First-principles data

- Hf8Ni4AsP3 (Cm): optB88-vdW (remark: doubtful: it includes the strain energy of another functional's geometry) formation enthalpy -0.91 eV per atom
- (100) Ru₂CuAl₃ surface (P4/nmm), 8.5 Å film: LDA density of states N(E) averaged over approximately E_F ± 0.2 eV 0.516 states/eV per atom
- Nb6RhAu (Pm-3), neutral Nb-on-Rh antisite, 32-atom cell: r2SCAN density of states N(E) averaged over approximately E_F ± 0.4 eV 0.885 states/eV per atom
- In₃GaAl₄N₈ (Cm), neutral vacant Al site (Va_Al) (site 3 of 4), 32-atom cell: optPBE-vdW (remark: doubtful: the moment doesn't fit the electron count, so bands are partly filled on this k-mesh) total magnetization of the cell 2.617 μB, highest spin moment of any atom 0.459 μB
- Y₅HfP₆ (C2/m), substitutional S impurity at the P site (S_P) (site 1 of 2), 1 in 18: PBEsol ΔE_sub -1.22 eV
- orthorhombic MnAl6, bismuth incorporated on the aluminum sublattice (site 2 of 3), on 1 of 24 sublattice sites: HSE06 density of states N(E) averaged over approximately E_F ± 0.4 eV 0.230 states/eV per atom
- (010) Zr₆C₂O surface (Pnnm), 5.6 Å film: r2SCAN density of states N(E) averaged over approximately E_F ± 0.2 eV 0.985 states/eV per atom
- V₄GaGe (P4/mmm): PET-OMat-S (machine-learned potential) Hill-averaged shear modulus G_H 78.57 GPa, Hill Young's modulus E_H 203.4 GPa, second-order elastic constant C11 236.6 GPa, second-order elastic constant C12 143.6 GPa, second-order elastic constant C13 111.1 GPa, second-order elastic constant C33 277.5 GPa
- KHgS (C2/m): PET-OMAD-S (machine-learned potential) formation enthalpy -0.69 eV per atom
- Ti4Ru5Si (P4/mmm), neutral Si-on-Ru antisite (site 3 of 3), 40-atom cell: rVV10 density of states N(E) averaged over approximately E_F ± 0.4 eV 0.399 states/eV per atom
- MoVS₂Se₂ (P-6m2), substitutional Sb impurity at the Mo site (Sb_Mo), 1 in 4: SOGGA (remark: doubtful) total magnetization of the cell 2.797 μB
- (110) Ti₅Co₄Cu surface (P4/mmm), 8.3 Å film: r2SCAN (remark: doubtful) net spin moment 0.07 μ_B/atom
- MgZrPdCu (F-43m), neutral Mg-on-Pd antisite, 32-atom cell: r2SCAN density of states N(E) averaged over approximately E_F ± 0.4 eV 0.597 states/eV per atom
- (010) LiAg₃Ru₂O₆ surface (C2/m), 8.9 Å film: r2SCAN surface energy per unit area 1.51 J/m²
- Sr4IrPd (C2/c), (001) surface, 6.4 Å film: MS-B86bl density of states N(E) averaged over approximately E_F ± 0.2 eV 0.761 states/eV per atom
- Hg₃Zn₂Se₂Te₃ (Cm), neutral vacant Te site (Va_Te) (site 3 of 3), 30-atom cell, from the pure elements: PBEsol defect formation energy 1.42 eV